[DFT (PBE)] EuMgAg (Pnma, orthorhombic): ΔH_f = -0.29 eV per atom
[r²SCAN+rVV10] Pt4Se3Cl2 (Pmmm, orthorhombic): ρ = 9.20 g cm⁻³, decomposition energy ΔE_d (compound minus competing phases) = 29 meV atom⁻¹, cohesive energy per atom = 4.35 eV per atom
[r²SCAN+rVV10] Rb3IrBr6 (P21/c): magnetic moment = 0.00 μB/atom
[an optimally tuned hybrid] KNaAl2S4 (P2_1, monoclinic): theoretical band-gap energy = 5.87 eV